DFT results

tetragonal Li4UO5(110) surface in I4/m, #87, 14.2 Å film | hybrid DFT (HSE06) | electron affinity 2.4 eV
tetragonal MgHg4STe4(100) surface in I-4m2, #119, 6.8 Å film | DFT (r2SCAN) | electron affinity 4.3 eV
tetragonal YSc2N3(100) surface in P4/nmm, #129, 6.5 Å film | hybrid DFT (HSE06) | electron affinity 1.9 eV
monoclinic MgY2Te4(010) surface in C2/m, #12, 8.5 Å film | DFT-PBEsol | electron affinity 4.0 eV
Ca2CdO3 in Immm, (001) surface, 5.0 Å film | HISS | electron affinity 1.6 eV
trigonal Li2BaCaP2(11-20) surface in P-3m1, #164, 6.6 Å film | r²SCAN+SOC | electron affinity 2.3 eV
trigonal SrPb2Te3(11-20) surface in P-3m1, #164, 11.5 Å film | DFT-PBEsol | electron affinity 3.5 eV
orthorhombic BaHfSe3(010) surface in Cmcm, #63, 10.7 Å film | HLE16 | electron affinity 4.7 eV
tetragonal BeCN2(100) surface in I-4m2, #119, 5.9 Å film | WC | electron affinity 1.9 eV
cubic lead(IV) sulfide (PbS2) in Pa-3, #205, (110) surface, 9.7 Å film | DFT (r2SCAN) | electron affinity 3.2 eV
monoclinic SnPtS2Se2 in C2/m, #12, two-dimensional (2D) nanosheet, 2 layers | rSCAN | electron affinity 5.1 eV
tetragonal CsO4Br(001) surface in I4_1/amd, #141, 14.8 Å film | DFT (r2SCAN) | electron affinity 3.4 eV
tetragonal Cu2MnSiS4(100) surface in I-42m, #121, 7.9 Å film | DFT (r2SCAN) | electron affinity 5.5 eV
NaAgN2O4 in Fdd2, (100) surface, 3.8 Å film | DFT-PBEsol | electron affinity 3.5 eV
monoclinic HfTiS4 in C2/m, #12, two-dimensional (2D) nanosheet, 4 layers | DFT (LDA) | electron affinity 5.9 eV
KIrS2 in R-3m, (11-20) surface, 9.3 Å film | DFT-PBEsol | electron affinity 3.2 eV
hexagonal BaZnSn(11-20) surface in P6_3/mmc, #194, 4.6 Å film | GAM | electron affinity 2.7 eV
rhombohedral Cd4ZnS5(11-20) surface in R3m, #160, 8.1 Å film | HISS | electron affinity 3.8 eV
TlCdAsBr6 in P312, (11-20) surface, 6.9 Å film | HISS+SOC | electron affinity 3.6 eV
scheelite-type lutetium orthovanadate(101) surface, 13.5 Å film | AM05 | electron affinity 3.0 eV
trigonal SrAg2S2(0001) surface in P-3m1, #164, 6.9 Å film | DFT (r2SCAN) | electron affinity 3.2 eV
hexagonal RbK2Bi(11-20) surface in P-6m2, #187, 9.3 Å film | r²SCAN+D4 | electron affinity 2.6 eV
tetragonal cesium monouranate (Cs2UO4) in I4/mmm, #139, (100) surface, 10.9 Å film | DFT-PBEsol | electron affinity 2.4 eV
Tl2CdGeSe4 in I-42m, (001) surface, 6.7 Å film | DFT (r2SCAN) | electron affinity 5.3 eV